Q: What does HSE06 with spin-orbit coupling give for Bi<sub>3</sub>NSr<sub>5</sub> in I4/mcm?
A: The Rashba contribution to the spin texture at the conduction band edge (HSE06) is 0.00 %, the valley splitting at the valence band maximum (HSE06) is 0.000 meV and the HSE06 lowest direct band gap minus fundamental band gap, both including spin–orbit coupling is 0.05 eV.

Task: estimate the HSE06 with spin-orbit coupling result for SSnTe in P2<sub>1</sub>/c.
Answer: Rashba contribution to the spin texture at the conduction band edge (HSE06) 0.00 %, valley splitting at the valence band maximum (HSE06) 0.000 meV and HSE06 lowest direct band gap minus fundamental band gap, both including spin–orbit coupling 0.00 eV